First-principles data

Task: estimate the r2SCAN meta-GGA result for a C atom occupying a Si lattice site paired with a H interstitial defect in β-Si₃N₄ (P6₃/m, #176) (charge +1, C1 symmetry, local vibrational mode: the highest of 5, mainly a stretch of N-H).
Answer: isotope shift of the harmonic wavenumber (D in place of the defect's H) -979.5 cm-1, harmonic H/D wavenumber ratio (D in place of the defect's H) 1.373 and isotope shift of the harmonic wavenumber (¹⁵N in place of ¹⁴N at an N 1.00 Å from the defect's H) -7.1 cm-1

Task: estimate the r2SCAN meta-GGA result for a C atom occupying a Si lattice site paired with a Na interstitial defect in alpha-quartz SiO₂ (charge +1, C1 symmetry, local vibrational mode: the 3rd highest of 5, in a phonon gap) (remark: its lab check passed, but had no case like this).
Answer: isotope shift of the harmonic wavenumber (¹³C in place of ¹²C at the defect's C) -12.5 cm-1 and isotope shift of the harmonic wavenumber (¹⁸O in place of ¹⁶O at an O 1.36 Å from the defect's C) -10.5 cm-1

Q: What does r2SCAN meta-GGA give for a H interstitial defect paired with a H interstitial defect in ZnO (charge 0, C3v symmetry, local vibrational mode: the highest of 3, mainly a stretch of H-H)?
A: The isotope shift of the harmonic wavenumber (D in place of H at both of the defect's H) is -1253.9 cm-1 and the harmonic H/D wavenumber ratio (D in place of H at both of the defect's H) is 1.414.

Q: What does r2SCAN meta-GGA give for a F interstitial defect paired with an O interstitial defect in Si (charge +1, C1 but nearly Cs symmetry, local vibrational mode: the highest of 3, an asymmetric Si-O-Si stretch)?
A: The isotope shift of the harmonic wavenumber (¹⁸O in place of ¹⁶O at the defect's O) is -46.7 cm-1 and the isotope shift of the harmonic wavenumber (³⁰Si in place of ²⁸Si at a Si 1.61 Å from the defect's O) is -5.2 cm-1.

Q: What does r2SCAN meta-GGA give for a B interstitial defect in zinc-blende SiGe (an ordered alloy, charge +1, C3v symmetry, local vibrational mode: the highest of 3 found about its light atoms) (remark: the structure may be metastable in r2SCAN; further local modes may be missing)?
A: The isotope shift of the harmonic wavenumber (¹⁰B in place of ¹¹B at the defect's B) is 29.5 cm-1 and the isotope shift of the harmonic wavenumber (³⁰Si in place of ²⁸Si at a Si 2.02 Å from the defect's B) is -2.6 cm-1.

Q: What does r2SCAN meta-GGA give for substitutional As paired with the C self-interstitial in diamond (C) (charge 0, Cs symmetry, local vibrational mode: the 3rd highest of 4 found about its light atoms) (remark: the defect's name may not fit its relaxed structure; the defect has a further local mode, which wasn't calculated)?
A: The isotope shift of the harmonic wavenumber (¹³C in place of ¹²C at the defect's C) is -9.3 cm-1.

Task: estimate the r2SCAN meta-GGA result for a F atom occupying an O lattice site paired with a H interstitial defect in ZrHfO₄ (Pc, #7) (polar orthorhombic phase, Hf and Zr in alternate (001) planes, charge 0, at a 3-fold site of O, C1 symmetry, local vibrational mode: the highest of 3).
Answer: isotope shift of the harmonic wavenumber (D in place of the defect's H) -445.8 cm-1 and harmonic H/D wavenumber ratio (D in place of the defect's H) 1.400

Q: What does r2SCAN meta-GGA give for a Si atom occupying a Ga lattice site paired with the O self-interstitial in ZnGaInO₄ (P2/m, #10) (Ga and Zn ordered in rows, charge +1, C1 but nearly Cs symmetry, local vibrational mode: the 2nd highest of 4, mainly a stretch of O-Si) (remark: its lab check passed, but had no case like this)?
A: The isotope shift of the harmonic wavenumber (³⁰Si in place of ²⁸Si at the defect's Si) is -10.5 cm-1 and the isotope shift of the harmonic wavenumber (¹⁸O in place of ¹⁶O at an O 1.69 Å from the defect's Si) is -12.7 cm-1.

Q: What does r2SCAN meta-GGA give for a H interstitial defect in AlAs (charge -1, C2v symmetry, local vibrational mode: the 3rd highest of 4, a bend or wag of H across its bonds to Al and Al) (remark: the cell may be too small)?
A: The isotope shift of the harmonic wavenumber (D in place of the defect's H) is -228.6 cm-1 and the harmonic H/D wavenumber ratio (D in place of the defect's H) is 1.399.

Q: What does r2SCAN meta-GGA give for Ga on Si's site next to interstitial C in 4H-SiC (P63mc) (4H polytype, charge -1, Cs symmetry, local vibrational mode: the 2nd highest of 2, in a phonon gap) (remark: its lab check passed, but had no case like this)?
A: The isotope shift of the harmonic wavenumber (¹³C in place of ¹²C at the defect's C) is -3.1 cm-1.

Q: What does r2SCAN meta-GGA give for a Be atom occupying a Ga lattice site paired with a H interstitial defect in β-Ga₂O₃ (charge 0, at a 4-fold site of Ga, Cs symmetry, local vibrational mode: the highest of 3, mainly a stretch of O-H)?
A: The isotope shift of the harmonic wavenumber (D in place of the defect's H) is -1001.2 cm-1, the harmonic H/D wavenumber ratio (D in place of the defect's H) is 1.375 and the isotope shift of the harmonic wavenumber (¹⁸O in place of ¹⁶O at an O 0.97 Å from the defect's H) is -11.5 cm-1.

Q: What does r2SCAN meta-GGA give for a Li atom occupying a Ga lattice site paired with a Li interstitial defect in GaN (charge -1, Cs symmetry, local vibrational mode: the 9th highest of 9 found about its light atoms, in a phonon gap) (remark: its lab check passed, but had no case like this; further local modes may be missing)?
A: The isotope shift of the harmonic wavenumber (⁶Li in place of ⁷Li at both of the defect's Li) is 9.1 cm-1.

Task: estimate the r2SCAN meta-GGA result for a H interstitial defect paired with the O self-interstitial in baddeleyite-type HfO₂ (charge -1, C1 symmetry, local vibrational mode: the 3rd highest of 3, a bend or wag of H across its bond to O) (remark: may lie within the host's longitudinal optical band).
Answer: isotope shift of the harmonic wavenumber (¹⁸O in place of ¹⁶O at the defect's O) -4.9 cm-1

Q: What does r2SCAN meta-GGA give for a N atom occupying a P lattice site paired with an O atom occupying a P lattice site in InP (charge 0, Cs symmetry, local vibrational mode: the 6th highest of 6, in a phonon gap) (remark: its lab check passed, but had no case like this)?
A: The isotope shift of the harmonic wavenumber (¹⁸O in place of ¹⁶O at the defect's O) is -5.8 cm-1.

Task: estimate the r2SCAN meta-GGA result for a Hf atom occupying an Al lattice site paired with a H interstitial defect in corundum (Al₂O₃) (charge -2, C1 symmetry, local vibrational mode: the 2nd highest of 3).
Answer: isotope shift of the harmonic wavenumber (D in place of the defect's H) -498.3 cm-1 and harmonic H/D wavenumber ratio (D in place of the defect's H) 1.395

Task: estimate the r2SCAN meta-GGA result for substitutional N paired with a H interstitial defect in Ge (at the measured lattice, charge 0, C3v symmetry, local vibrational mode: the highest of 4, mainly a stretch of N-H) (remark: rough, as the stretch pulls hard on its neighbours).
Answer: isotope shift of the harmonic wavenumber (D in place of the defect's H) -714.6 cm-1, harmonic H/D wavenumber ratio (D in place of the defect's H) 1.366 and isotope shift of the harmonic wavenumber (¹⁵N in place of ¹⁴N at the defect's N) -6.1 cm-1